DFT results

Rh₂NiIn₃ (101̄0) (P3̄m1), 3.9 Å slab; HSE06 hybrid DFT; work function Φ: 4.00 eV
CaMg₄Ag₂ (001) (P4₂/mnm), 11.3 Å slab; DFT (PBEsol); work function Φ: 3.72 eV
Pt₅Cu (100) (C2/m), 5.8 Å slab; r2SCAN meta-GGA; work function Φ: 5.77 eV
Zr₂NiSi₂ (010) (C2/m), 7.7 Å slab; EV93; work function Φ: 3.66 eV
Pd7InGe2 (I4/mmm), (100) surface, 6.0 Å film; rev-vdW-DF2; work function Φ: 4.86 eV
Hf₃Co₂Au₃ (101̄0) (P6̄2m), 6.0 Å slab; r2SCAN meta-GGA; work function Φ: 3.97 eV
MgCuP (101̄0) (P6₃mc), 13.7 Å slab; DFT-LDA; work function Φ: 4.78 eV
MoVTe₄ (Cm), freestanding sheet, 3-layer; HISS+SOC (remark: doubtful); work function Φ: 5.12 eV
Mg₄In₃Ga₂ (100) (C2/m), 9.2 Å slab; MS-B86bl; work function Φ: 3.87 eV
ZrTaSi, thin film exposing the (001) face, around 7 Å in thickness, indices relative to the ordered structure's axes, outermost Zr exchanged for Nb; mBEEF; work function Φ: 3.89 eV
V₂Ir₃Zn (110) (P4/mmm), 7.9 Å slab; r2SCAN+SOC; work function Φ: 4.98 eV
BaCuZn₂ (112̄0) (R3̄m), 8.5 Å slab; r2SCAN meta-GGA; work function Φ: 2.78 eV
NbCoGe (001) (Pnma), 10.6 Å slab; HSE06 hybrid DFT; work function Φ: 3.91 eV
michenerite (PdBiTe), (001) facet, 10.0 Å slab; vdW-DF3-opt1; work function Φ: 4.56 eV
RuRh₂NiAl₄ (110) (P4mm), 6.3 Å slab; HSE06 hybrid DFT; work function Φ: 4.77 eV
CsCuAs (010) (C2/m), 6.2 Å slab; DFT-LDA; work function Φ: 3.28 eV